Computed values

CdMgO6Zn4(100) slab (space group C2/m), 6.5 Å film; r2SCAN meta-GGA; surface energy per unit area: 1.03 J m⁻²
GeMgSr(001) slab (space group Pnma), 4.2 Å film; DFT (PBEsol); surface energy per unit area: 0.67 J m⁻²
Ba2GeO2Te2(010) slab (space group P2_1/m), 12.8 Å film; DFT (PBEsol); surface energy per unit area: 0.26 J m⁻²
CsK2Au2 (space group Cmc21), (100) surface, 10.3 Å film; r2SCAN+SOC (remark: doubtful: it includes the strain energy of another functional's geometry); surface energy per unit area: 0.22 J m⁻²
CaSc2Zn9 (space group C2/m), (100) surface, 8.5 Å film; SG4 (remark: doubtful: it includes the strain energy of another functional's geometry); surface energy per unit area: 1.36 J m⁻²
TiNiAg (space group I4mm), (110) surface, 6.7 Å film; r2SCAN meta-GGA; surface energy per unit area: 1.72 J m⁻²
CuOSSc(11-20) slab (space group R-3m), 5.4 Å film; HSE06 hybrid DFT; surface energy per unit area: 0.87 J m⁻²
KNa2P(010) slab (space group Pmmn), 6.4 Å film; HSE06 hybrid DFT; surface energy per unit area: 0.31 J m⁻²
Ga6La2Ni(311) slab (space group Fm-3m), 10.6 Å film; r2SCAN meta-GGA (remark: doubtful: the cell, or its vacuum, may be too small for this result); surface energy per unit area: 0.95 J m⁻²
MgSiPAs (space group Cc), (010) surface, 16.5 Å film; HISS (remark: doubtful: it includes the strain energy of another functional's geometry); surface energy per unit area: 0.88 J m⁻²
AlCa2Si(010) slab (space group Amm2), 19.9 Å film; DFT-LDA; surface energy per unit area: 1.03 J m⁻²
Co2FeNi2(11-20) slab (space group R3m), 7.4 Å film; vdW-DF2 (remark: doubtful: it includes the strain energy of another functional's geometry); surface energy per unit area: 1.77 J m⁻²
Cs2PdHgCl6 (space group I4/mmm), (100) surface, 7.4 Å film; r2SCAN+SOC (remark: doubtful: it includes the strain energy of another functional's geometry); surface energy per unit area: 0.17 J m⁻²
TiCu3 (space group Pmmn), (100) surface, 6.4 Å film; HSE06 hybrid DFT (remark: doubtful: it includes the strain energy of another functional's geometry); surface energy per unit area: 1.84 J m⁻²
Al2Pd(110) slab (space group Fm-3m), 18.7 Å film; MEAM (force field); surface energy per unit area: 0.86 J m⁻²
Al3Ni2Rh(101) slab (space group P4/mmm), 13.8 Å film; HISS (remark: doubtful: it includes the strain energy of another functional's geometry); surface energy per unit area: 2.48 J m⁻²